DFT-r2SCAN predicts that the (010) face of HgGa2Se2 (C2/m, No. 12) (9.3 Å film) has an electron affinity χ of 4.04 eV.
EV93 predicts that the (11-20) face of CaCu2S2 (P-3m1, No. 164) (3.8 Å film) has an electron affinity χ of 2.27 eV.
DFT-HSE06 predicts that the (11-20) face of PbSnTe2 (R-3m, No. 166) (11.2 Å film) has an electron affinity χ of 4.22 eV.
DFT-HSE06 predicts that the (11-20) surface of Rb2LiRhBr6 (P-3m1) (10.9 Å film) has an electron affinity χ of 4.02 eV.
vdW-DF2 gives the (010) face of ordered Sn0.5Ge0.25Si0.25 (P2_1/m, No. 11) (6.4 Å film, hydrogen-capped) an electron affinity χ of 3.99 eV.
rVV10 gives a sheet of Sc2CF2 (P-3m1) (2 layers) an electron affinity χ of 4.11 eV.
DFT-PBEsol gives the (100) face of Cs2AgAuCl2Br4 (I4/mmm, No. 139) (11.3 Å film) an electron affinity χ of 5.24 eV.
DFT-PBEsol predicts that the (010) face of In2GaP2Sb (Cm, No. 8) (6.3 Å film) has an electron affinity χ of 4.66 eV.
HLE16 predicts that a film, in (001) orientation, of LaBiO4 (about 10 Å thick (on the ordered crystal's own axes), with Se for the outermost O) has an electron affinity χ of 6.83 eV.
BEEF-vdW gives the (010) surface of Cu2SiSeTe2 (Cmc21) (3.5 Å film) an electron affinity χ of 3.89 eV.
DFT-r2SCAN gives the (110) face of CdSiN2 (I-42d, No. 122) (10.1 Å film) an electron affinity χ of 3.92 eV.
DFT-r2SCAN predicts that the (001) face of CaMgGe (Pnma, No. 62) (12.4 Å film) has an electron affinity χ of 2.34 eV.
DFT (LDA) predicts that a freestanding sheet of Sb2SeTe2 (P-1, No. 2) (1 layer) has an electron affinity χ of 4.73 eV.
AM05 predicts that S substituting for Te (next to 3 Sb) in a sheet of ScSbSe2Te (1 in 6) (remark: doubtful) has an electron affinity χ of 3.89 eV.
DFT-r2SCAN gives the (010) face of YSeO3F (P2_1/m, No. 11) (10.5 Å film) an electron affinity χ of 2.64 eV.
HSE06+D3(BJ) gives a freestanding sheet of SbSeO (C2, No. 5) (1 layer) an electron affinity χ of 3.33 eV.
v2-sregTM gives the (110) face of MgTiIrAl (F-43m, No. 216) (4.4 Å film) an electron affinity χ of 4.18 eV.
r²SCAN+D4 predicts that a sheet of Ga2SeS (P2/m) (1 layer) has an electron affinity χ of 3.62 eV.
DFT-HSE06 predicts that Br substituting for Cl (Br_Cl) in a sheet of TlOCl (1 in 8) (remark: doubtful) has an electron affinity χ of 6.06 eV.
DFT-HSE06 predicts that the (100) face of Cs2CuAuCl6 (I4/mmm, No. 139) (7.1 Å film) has an electron affinity χ of 4.65 eV.
SCAN+rVV10 predicts that the (001) face of KNaZnO2 (C2/c, No. 15) (8.9 Å film) has an electron affinity χ of 1.80 eV.
MS-PBEl gives the (010) surface of Pb2CdSeTe2 (Imm2) (12.4 Å film) an electron affinity χ of 3.98 eV.
r²SCAN+D3(BJ)-ATM predicts that a freestanding sheet of HfSn2S3Se3 (R3, No. 146) (1 layer) (remark: doubtful) has an electron affinity χ of 5.59 eV.
DFT-HSE06 predicts that the (11-20) surface of RbK5As2 (P3m1) (8.7 Å film) has an electron affinity χ of 2.08 eV.
DFT-PBEsol gives the (100) surface of Cd5STe4 (I-4m2) (6.8 Å film) an electron affinity χ of 4.05 eV.
DFT-PBEsol gives the (100) face of orthorhombic perovskite CaHfS3 (13.9 Å film) an electron affinity χ of 4.35 eV.
r²SCAN+D3(BJ) gives the (11-20) surface of KMg2Cd2As3 (R-3m) (11.0 Å film) an electron affinity χ of 3.51 eV.
PBEsol+D3(BJ) predicts that the (010) face of BaAu2SnS4 (I222, No. 23) (11.5 Å film) has an electron affinity χ of 4.41 eV.
r²SCAN+D3(BJ) predicts that the (010) face of Sc2V2O7 (C2/m, No. 12) (8.9 Å film) has an electron affinity χ of 3.28 eV.
r²SCAN+D3(BJ)-ATM gives the (010) face of GaAl2PSb2 (Cm, No. 8) (4.2 Å film) an electron affinity χ of 3.66 eV.
DFT (LDA) predicts that a (100) film of K2NaScF6 (about 12 Å thick, with H for the outermost F) has an electron affinity χ of 2.21 eV.
LAK predicts that a freestanding sheet of PbO (Pnma, No. 62) (1 layer) has an electron affinity χ of 1.94 eV.